Simulation summary

Crystal; Symmetry; Case; Theory; Remark; Result
Co₂In₃; P3̄m1; Fe_Co center, 1/12 substitution; GGA-PBEsol; -; "N(E) within ~0.4 eV of EF 0.985 states/eV per atom; spin polarization ratio near the Fermi energy -30.97 %; largest on-site spin moment 2.392 μ_B"
Mg₂Pd₃Sn₃; P6₃/mcm; Cd_Mg center, 1/8 substitution; rMS-RPBEl; -; N(E) within ~0.4 eV of EF 0.328 states/eV per atom
Ru₃RhAl₄; Fmmm; -; r²SCAN; doubtful; N(E) within ~0.4 eV of EF 0.543 states/eV per atom
Fe₃PtNi₄; Pmmm; -; r²SCAN; -; "N(E) within ~0.4 eV of EF 0.705 states/eV per atom; spin polarization ratio near the Fermi energy -57.69 %; largest on-site spin moment 3.209 μ_B"